Simulation summary

According to r2SCAN, Al-site Co at the commensurate NiAl(110)/3C-SiC(111) heterointerface, Si-terminated on the SiC side (solute at its lowest-energy site, one per 1.16 nm², with SiC strained 1.4% and -0.6% to fit a 10:14 surface-cell match at 10.9° rotation) (remark: an idealized interface, with no sites tried inside the SiC) has a shortest Co-Si distance from the solute of 2.43 Å, a shortest Co-Ni distance from the solute of 2.51 Å, a shortest Co-Al distance from the solute of 2.58 Å, a shortest Co-C distance from the solute of 3.11 Å, a Bader charge of the Co solute of -0.13 e and a Hirshfeld magnetic moment of the Co solute of 1.74 μB.